{"formula": "NaAlP2Se3S3", "sg": "P1", "xc": "rVV10", "minimum optical phonon frequency ω_min at the Γ point (imaginary modes negative) [1/cm]": 64.59}
{"formula": "Ru2CuAl3", "sg": "P4/mmm", "xc": "HSE06 hybrid DFT", "calculated band gap E_g [eV]": 0.00}
{"formula": "Mg2ZnCdS4", "sg": "I-4", "xc": "PBEsol+D3(BJ)", "remark": "doubtful: it includes the strain energy of another functional's geometry", "ΔH_mix relative to MgZnS2 (I-42d) and MgCdS2 (I-42d) [meV/atom]": 2.431}
{"formula": "Te5Se3O16", "sg": "Pm", "xc": "r2SCAN+D3(BJ)", "crystal density [g/cc]": 5.088, "average nearest-neighbor distance ⟨d_NN⟩ [Å]": 1.782, "lattice constant b [Å]": 5.243, "c lattice constant [Å]": 8.612, "conventional-cell β [deg]": 90.55, "mean interatomic distance between selenium and its 3 nearest neighbouring atoms [Å]": 1.734}
{"formula": "AgAl5", "sg": "P2/m", "xc": "WC", "cell volume per atom [A^3/atom]": 16.4}
{"formula": "As4Se3Te3", "sg": "Cm", "case": "-1% biaxial strain in the (100) plane", "xc": "rVV10", "E_strain [meV/atom]": 1.442, "average in-plane stress (tensile positive) [GPa]": -0.871}
{"formula": "ScPd2Au", "sg": "P4/mmm", "xc": "DFT (PBEsol)", "remark": "without LO-TO splitting", "highest-frequency Γ mode without LO–TO splitting [1/cm]": 213}
{"formula": "Sr2YLaIr", "sg": "P4/mmm", "xc": "r2SCAN meta-GGA", "crystal density [g/cc]": 5.070, "average nearest-neighbor distance ⟨d_NN⟩ [Å]": 3.099, "cell parameter a [Å]": 5.964, "c lattice constant [Å]": 5.481, "average Y-site bond length (12 nearest neighbors) [Å]": 4.106}